Within optB86b-vdW, KNa2Au3P2 [R-3m] is found to have a computed largest energy gap near the Fermi level of 0.402 eV and a computed E_gap (HOMO-LUMO) of 0.402 eV. Within DFT-LDA, kyanite (Al2SiO5) [P-1] is found to have a computed largest energy gap near the Fermi level of 5.614 eV and a computed E_gap (HOMO-LUMO) of 5.614 eV. When it is measured, the band gap is 9.4 eV (kyanite, 300 K, normal-incidence specular reflectance).